First-principles data

Task: estimate the DFT (PBEsol) result for Ni substituting for Sc at the Σ5 (210)[001] symmetric tilt grain boundary in L12 Al3Sc (one solute atom per 1.12 nm²) (remark: not checked against measurements; the solute relaxes over 1 Å off that site).
Answer: E_seg at the most stable segregation site, relative to a substitutional site in bulk Al3Sc (negative if bound) -1.13 eV